Simulation summary

Q: What does DFT (PBEsol) give for Ba4HfRu3O12 in R-3m?
A: The density of states within about 0.4 eV of the Fermi level is 0.444 states/eV per atom, the spin polarisation near the Fermi level is -22.37 % and the largest spin moment on one atom is 0.878 μB.